First-principles data

formula	symmetry	method	result
SrYAuSe$_3$	C2/m	r2SCAN+rVV10	electron occupation of the 4d subshell per yttrium atom 1.8; electron occupation of the 5d subshell per gold atom 9.7; Au 5d-band center vs. VBM (occupied states) -3.98 eV; electron occupation of the 4p subshell per selenium atom 4.9; Se 4p-band center vs. VBM (occupied states) -2.97 eV
CaLa$_3$Ir	C2	r2SCAN	electric field gradient V$_{zz}$ at Ca -1.28 ×10²¹ V/m²; asymmetry parameter of the electric field gradient at Ca 0.23; magnitude of the Ca quadrupole coupling constant 1.26 MHz; maximum calcium nuclear quadrupole resonance (NQR) frequency 0.269 MHz
CaLa$_5$Sn$_3$	P6$_3$/mcm	r2SCAN	intraband plasma frequency 2.32 eV; Fermi-surface rms average of v$_F$ 3.46 ×10⁵ m/s; interconnect figure of merit ρλ 33.7 ×10⁻¹⁶ Ω m²; plasma frequency along the direction where it is lowest 1.67 eV; plasma frequency along the direction where it is highest 3.26 eV; product of bulk resistivity and mean free path (ρ$_{0λ}$) along the optimal axis 17.5 ×10⁻¹⁶ Ω m²
Cs$_4$Hg$_2$ZnBi$_2$	C2/m	r2SCAN+rVV10	distance between the nearest zinc and bismuth atoms 2.54 Å; distance between the nearest mercury and bismuth atoms 3.31 Å; distance between the nearest cesium and zinc atoms 3.51 Å
platinum monogermanide	C2/m	r2SCAN	N(E$_F$) including spin-orbit coupling 0.28 per eV per atom
Rh$_2$Pt$_4$Cu$_3$	C2/m	r2SCAN	mean atomic volume 13.8 Å^3/atom
Sr3Ga2(SeO3)6	R-3c	r2SCAN	B/G 1.97; longitudinal sound velocity v$_L$ 4.63 km/s; shear wave velocity 2.54 km/s; average elastic wave velocity v$_m$ 2.84 km/s; Debye characteristic temperature 343 K; κ$_{ph}$,min 0.89 W/m·K
AuNb$_4$Te$_8$	R$\bar{3}$m	r2SCAN+rVV10	formation energy -0.38 eV/atom